Computed values

| compound | system | theory | remark | thermochemical threshold energy at 0 K [eV] |
|---|---|---|---|---|
| the gas-phase dissociative ionization e⁻ + Ta(SiCl3)Cl4 → Ta(SiCl3)Cl3⁺ (rearranged) + Cl + 2 e⁻ | - | r²SCAN-D4//ωB97X-D3(BJ) | not checked against measurements | 10.99 |
| the gas-phase dissociative electron attachment e⁻ + SiH2(NMe3) → SiH2⁻ + NMe3 | - | PBE0-D3(BJ)//ωB97X-D3(BJ) | not checked against measurements | 0.22 |
| gas-phase ion-pair formation e⁻ + HfCl(OMe)2 → Hf(OMe)2⁺ + Cl⁻ + e⁻ | - | ωB97M-V//ωB97X-D3(BJ) | not checked against measurements | 7.75 |
| GaFCl⁻ formation by electron attachment to gas-phase GaF2Cl with loss of a neutral fluorine atom | - | B2GP-PLYP-D3(BJ)//ωB97X-D3(BJ) | not checked against measurements | 2.21 |
| gas-phase DEA channel SnH2(thf) + e⁻ → SnH2⁻ + THF | thf: tetrahydrofuran | PBE0-D3(BJ)//ωB97X-D3(BJ) | not checked against measurements | -0.54 |
| gas-phase ion-pair formation e⁻ + AlH3(thf) → AlH3⁻ + THF⁺ + e⁻ | thf: tetrahydrofuran | CCSD(T)//ωB97X-D3(BJ) | not checked against measurements | 10.12 |
| gas-phase dissociative electron attachment e⁻ + Ru(Me-amd)(CO)2 → Ru(Me-amd)(CO)⁻ + CO | Me-amd: N,N'-dimethylacetamidinato | r²SCAN-D4//ωB97X-D3(BJ) | not checked against measurements | 1.50 |
| gas-phase dissociative electron attachment e⁻ + SiMe2(vinyl) → SiMe2⁻ + C2H3 | - | CCSD(T)//ωB97X-D3(BJ) | not checked against measurements | 2.63 |